Computed values

Calculations on a Ga atom (bonded to 5 O; 3.53 Å from the defect) at interstitial H (charge -1; as H on metal; nearest metals Zn at 1.6 Å, In at 2.1 Å, Zn at 2.8 Å, In at 3.0 Å and Ga at 3.3 Å) in InGaZnO$_{4}$ (amorphous) with r2SCAN (remark: not checked against measurements; a learned potential made the glass; usually not the lowest form at this charge; without the cell's charged background, about 0.2 eV higher per unit of positive charge; with the core hole its sign may differ) yield an initial-state contribution to the Ga 1s binding energy shift from the average over Ga atoms in the defect-free film of -0.27 eV and a Ga 1s BE shift (initial state only, same atom, defective minus pristine) of 0.04 eV.
Calculations on a Ga atom (bonded to 4 O; to 5 O without the defect; 2.27 Å from the defect) at an O vacancy (charge +2; the missing O was bonded to 4 Ga; nearest metals Ga at 2.1 Å, Ga at 2.2 Å, Ga at 2.3 Å, Ga at 2.4 Å and Ga at 3.3 Å) in Ga$_{2}$O$_{3}$ (amorphous) with r2SCAN (remark: not checked against measurements; a learned potential made the glass; without the cell's charged background, about 0.2 eV higher per unit of positive charge; with the core hole its sign may differ) yield an initial-state contribution to the Ga 1s binding energy shift from the average over Ga atoms in the defect-free film of 0.13 eV and a Ga 1s BE shift (initial state only, same atom, defective minus pristine) of 0.23 eV.
With r2SCAN, we obtain for a Ga atom (bonded to 4 O; 3.96 Å from the defect) at interstitial H (charge -1; as a hydroxyl; nearest metals Ga at 2.3 Å, Zn at 2.6 Å, Ga at 2.7 Å, Zn at 2.9 Å and Zn at 3.3 Å) in amorphous In-Ga-Zn oxide (In:Ga:Zn = 1:3:2) (remark: not checked against measurements; a learned potential made the glass; metals trap two of the electrons, and in HSE06 such forms are almost never as stable as charge +1; without the cell's charged background, about 0.2 eV higher per unit of positive charge; with the core hole its sign may differ) an initial-state contribution to the Ga 1s binding energy shift from the average over Ga atoms in the defect-free film of -0.39 eV and a Ga 1s BE shift (initial state only, same atom, defective minus pristine) of -0.34 eV.
With r2SCAN, we obtain for a Ga atom (bonded to 4 O; 2.64 Å from the defect) at interstitial H (charge +1; as a hydroxyl; nearest metals Ga at 2.2 Å, Ga at 2.3 Å, Ga at 2.6 Å, Ga at 2.8 Å and Ga at 3.4 Å) in amorphous ternary oxide containing gallium and zinc in a mole ratio of 2 to 1 (remark: not checked against measurements; a learned potential made the glass; without the cell's charged background, about 0.2 eV higher per unit of positive charge; with the core hole its sign may differ) an initial-state contribution to the Ga 1s binding energy shift from the average over Ga atoms in the defect-free film of -0.36 eV and a Ga 1s BE shift (initial state only, same atom, defective minus pristine) of -0.01 eV.